According to HSE06, an ordered PbS0.5Te0.5(001) slab in C2/m (21.5-Å-thick slab) has a calculated electronic band gap of 0.94 eV.
According to PBEsol, the Va_O^{0} defect in In2Ba4O in P21/m (28 atoms per supercell, pure elements as reference) has a formation energy E_f of 5.34 eV.
According to HISS, a (10-10) film of MoVC2 (about 10 Å thick, with Ge for the outermost C) has a vacuum work function of 5.35 eV.
At the HISS+SOC level, a WVNbTa(110) slab in F-43m (4.5-Å-thick slab) shows a N(E) within ~0.2 eV of E_F of 0.957 states/eV per atom.
At the PET-OMAD-S (machine-learned potential) level, the Va_P^{0} defect (site 1 of 4) in Ga5InP6 in R3 (24 atoms per supercell, pure elements as reference) shows a formation energy E_f of 2.52 eV.
At the HSE06 level, a neutral O vacancy (next to 1 Ta and 1 Ti) in MgTiTa2O8 in C2 (24-atom cell) shows a calculated largest eigenvalue gap in the neighborhood of the Fermi level of 2.890 eV and a calculated E_LUMO − E_HOMO of 1.295 eV.
According to PBEsol, a Na2K3RbAs2(11-20) slab in P3m1 (13.3-Å-thick slab) has an electron affinity of 2.74 eV.
At the PET-MAD-S 1.6 (machine-learned potential) level, Pd8ON15 in P1 (far configuration) shows an energy of the pair relative to the two isolated defects of 0.000 eV.
At the PBEsol level, the Ca_Na defect in double perovskite LaNaCs2Cl6 (1-in-4 replacement) shows a substitutional energy of 0.37 eV.
At the MACE-MPA-0 (machine-learned potential) level, Zr4IrRhCo2 in Amm2 shows a VRH shear modulus G of 41.56 GPa, an E_Hill of 113.3 GPa, an ω_max(Γ) of the simulation cell of 196.1 cm^-1, an E_mix (ref. Zr2IrCo and Zr2RhCo, both Cmcm) of -0.256 meV/atom, a polycrystalline Poisson's ratio ν (Hill average) of 0.363 and a longitudinal sound speed in the polycrystalline material of 4.597 km/s.
According to MS-B86bl, the Va_Hf^{0} defect in ZrHfCS in P-3m1 (32 atoms per supercell, pure elements as reference) (remark: doubtful: it includes the strain energy of another functional's geometry) has a formation energy E_f of 4.22 eV.
At the HSE06+D3(BJ) level, GaAlIn2O6 in Cm shows a median optical transition energy of 11.14 eV.
At the HSE06 level, VRbBr3 in P63/mmc shows a maximum atom-resolved spin moment of 2.673 μB. Experiment gives it an ordered moment of 1.53 μB (for V, neutron diffraction).
According to r2SCAN, the O_i^{0} defect in AlGa3P2As2 in Amm2 (32-atom simulation cell) has a largest displacement magnitude among host-lattice atoms of 0.445 Å.
At the HSE12s level, the (010) surface of CsZnAs in C2/m (6.3 Å film) shows an electron affinity of 2.65 eV.
According to HSE06, a Zn2Cd3MgS6(10-10) slab in P31m (17.9-Å-thick slab) has a ⟨d_NN⟩ of 2.393 Å, a film thickness (nucleus to nucleus) of 16.63 Å and a shortest nearest-neighbor distance of 2.260 Å.
According to r2SCAN, the (11-20) surface of SrAlSiH in P3m1 (12.6 Å film) has an electron affinity of 3.28 eV.
According to HSE06, Zn8S4Se3Te in P3m1 has a calculated largest eigenvalue gap in the neighborhood of the Fermi level of 1.171 eV and a calculated E_LUMO − E_HOMO of 1.171 eV.
According to r2SCAN, Fe substituting for S in GaS in R-3m (1 in 26) has a cell spin magnetic moment of 2 μB and a maximum atom-resolved spin moment of 2.599 μB.
According to AM05, the Va_In^{0} defect in In2Ag2GeO6 in C2/m (33 atoms per supercell, pure elements as reference) (remark: doubtful: it includes the strain energy of another functional's geometry) has a formation energy E_f of 6.21 eV.
According to HSE06, the Sc_Cu defect (site 2 of 2) in enargite-type Cu3SbS4 (1-in-12 replacement) has a substitutional energy of -2.78 eV.
At the r²SCAN+D3(BJ)-ATM level, a 2D form of GaIn5Se3S3 in Cm (layer count 2) shows a m_e* of 0.21 mₑ.
At the PBEsol level, a (0001) film of Nb4W3 (about 13 Å thick ({111} on the underlying cubic axes)) (remark: doubtful) shows a N(E) within ~0.2 eV of E_F of 0.790 states/eV per atom.
According to PET-OMat-S (machine-learned potential), ZrCo4P2 in P42/mnm has a heat of formation of -0.77 eV/atom.